Computed values

When TaAl₃ intermetallic in I4/mmm (D022 structure, in uniaxial strain normal to (100), lateral lattice held) is calculated with r²SCAN (remark: past the first instability in r2SCAN), the stiffness of the softest long-wavelength acoustic wave (at 18% tensile strain) is 1.6 GPa and the stiffness of the softest long-wavelength acoustic wave (at 21% tensile strain) is -6.0 GPa.
When Fe in Im3̄m (in shear on (112) along [11-1], other stresses relaxed) is calculated with GGA-PBEsol (remark: past the first instability in PBEsol), the stiffness of the softest long-wavelength acoustic wave (at 24.5% shear strain) is -1.1 GPa, the stiffness of the softest long-wavelength acoustic wave (at 28% shear strain) is -13.4 GPa and the stiffness of the softest long-wavelength acoustic wave (at 31.5% shear strain) is -24.5 GPa.
When the ruthenium silicide RuSi in Pm3̄m (in compression along [110], other stresses relaxed) is calculated with r²SCAN (remark: run without spin, though a magnetic state lies lower at the highest stress; past the first instability in r2SCAN), the stiffness of the softest long-wavelength acoustic wave (at 10% compressive strain) is 72.6 GPa and the stiffness of the softest long-wavelength acoustic wave (at 12% compressive strain) is 20.8 GPa.
We ran r²SCAN on IrAl3 in P63/mmc (Na3As-type structure, in tension along [2-1-10], other stresses relaxed) (remark: past the first instability in r2SCAN) and found that its stiffness of the softest long-wavelength acoustic wave (at 5% tensile strain) is 31.0 GPa, its stiffness of the softest long-wavelength acoustic wave (at 10% tensile strain) is -10.6 GPa and its stiffness of the softest long-wavelength acoustic wave (at 17.5% tensile strain) is -1674.6 GPa.
We ran r²SCAN on PtAl2 in Fm-3m (fluorite-type structure, in uniaxial strain normal to (110), lateral lattice held) (remark: past the first instability in r2SCAN) and found that its stiffness of the softest long-wavelength acoustic wave (at 18% tensile strain) is 14.7 GPa.